First-principles data

PBEsol run on copper dialuminide in I4/mcm, C16-type, [110] tensile loading, transverse and shear stresses relaxed (remark: past the first instability in r2SCAN) finished: Cauchy stress at 5% tensile strain = 6.69 GPa, Cauchy stress at 7.5% tensile strain = 9.49 GPa, Cauchy stress at 10% tensile strain = 12.0 GPa, Cauchy stress at 12.5% tensile strain = 13.4 GPa, Cauchy stress at 15% tensile strain = 13.5 GPa, Cauchy stress at 17.5% tensile strain = 13.2 GPa
PBEsol run on elemental ruthenium in P6_3/mmc, ordered alloy with Mo substituting for 1 of 16 Ru atoms, charge-neutral Ru15Mo cell with P-6m2 symmetry, under [0001] uniaxial tensile stress, remaining stresses zero finished: Cauchy stress at 11.2% tensile strain = 45.9 GPa, Cauchy stress at 12.5% tensile strain = 44.6 GPa
r2SCAN run on AlN in P63mc, ordered alloy with O on 1 of 8 N sites, wurtzite structure, neutral Al8N7O cell of symmetry P1, in tension along [0001], other stresses relaxed (remark: the cell distorts with no load, and only one orientation of that was followed; a metastable form, as the cell has a lower one with no load) finished: Cauchy stress at 1% tensile strain = 3.41 GPa, Cauchy stress at 2.5% tensile strain = 8.60 GPa, Cauchy stress at 5% tensile strain = 17.1 GPa, Cauchy stress at 7.5% tensile strain = 25.0 GPa, Cauchy stress at 10% tensile strain = 31.4 GPa, Cauchy stress at 12.5% tensile strain = 35.9 GPa
PBEsol run on InAs in F-43m, in tension along [221], other stresses relaxed finished: Cauchy stress at 15% tensile strain = 8.75 GPa, Cauchy stress at 17.5% tensile strain = 9.28 GPa, Cauchy stress at 18.8% tensile strain = 9.28 GPa, Cauchy stress at 19.5% tensile strain = 9.27 GPa, Cauchy stress at 20% tensile strain = 9.21 GPa, Cauchy stress at 20.6% tensile strain = 9.14 GPa
RPBE run on zinc monoselenide in F-43m, under uniaxial tension along [111], all other stress components relaxed finished: Cauchy stress at 12.5% tensile strain = 6.68 GPa, Cauchy stress at 15% tensile strain = 5.68 GPa
RPBE run on nickel monoaluminide in Pm-3m, [100] tensile test under a steady hydrostatic tensile preload of 2 GPa, otherwise free to deform, stress and strain zeroed after preloading finished: Cauchy stress at 15% tensile strain = 7.44 GPa, Cauchy stress at 17.5% tensile strain = 8.52 GPa, Cauchy stress at 20% tensile strain = 9.55 GPa, Cauchy stress at 22.5% tensile strain = 10.7 GPa, Cauchy stress at 25% tensile strain = 12.2 GPa, Cauchy stress at 27.5% tensile strain = 14.1 GPa
r2SCAN run on cobalt monosilicide in P2_13, B20 structure, [111] uniaxial tensile loading, lateral stresses relaxed to zero finished: Cauchy stress at 30% tensile strain = 32.2 GPa
RPBE run on iridium monosilicide in Pnma, structure type MnP, lattice parameters b < a < c, [010] tensile test under uniaxial stress conditions (remark: past the first instability in r2SCAN) finished: Cauchy stress at 17.5% tensile strain = 13.2 GPa, Cauchy stress at 20% tensile strain = 16.4 GPa, Cauchy stress at 22.5% tensile strain = 19.0 GPa, Cauchy stress at 25% tensile strain = 20.2 GPa, Cauchy stress at 25.8% tensile strain = 20.3 GPa, Cauchy stress at 27.5% tensile strain = 20.0 GPa
RPBE run on niobium(III) nitride in Fm-3m, uniaxial tension along [100] superimposed on a constant hydrostatic pressure of 4 GPa, other stress components relaxed, stress and strain relative to the hydrostatic state (remark: in r2SCAN the structure is unstable, or nearly so, even before it's strained) finished: Cauchy stress at 15% tensile strain = 27.7 GPa, Cauchy stress at 17.5% tensile strain = 27.0 GPa
r2SCAN run on titanium(IV) oxide in I4_1/amd, anatase, uniaxial-stress tensile loading along [001] finished: Cauchy stress at 1% tensile strain = 1.19 GPa, Cauchy stress at 2.5% tensile strain = 2.90 GPa, Cauchy stress at 5% tensile strain = 5.62 GPa, Cauchy stress at 7.5% tensile strain = 8.14 GPa, Cauchy stress at 10% tensile strain = 10.6 GPa, Cauchy stress at 12.5% tensile strain = 12.9 GPa
PBEsol run on zinc telluride in F-43m, under uniaxial tension along [110], all other stress components relaxed finished: Cauchy stress at 15% tensile strain = 6.56 GPa, Cauchy stress at 17.5% tensile strain = 7.04 GPa, Cauchy stress at 20% tensile strain = 7.37 GPa, Cauchy stress at 22.5% tensile strain = 7.58 GPa, Cauchy stress at 25% tensile strain = 7.61 GPa, Cauchy stress at 27.5% tensile strain = 7.59 GPa
PBEsol run on boron monoarsenide in F-43m, under uniaxial tension along [221], all other stress components relaxed finished: Cauchy stress at 15% tensile strain = 29.5 GPa, Cauchy stress at 17.5% tensile strain = 30.1 GPa, Cauchy stress at 18.8% tensile strain = 29.6 GPa, Cauchy stress at 20% tensile strain = 28.1 GPa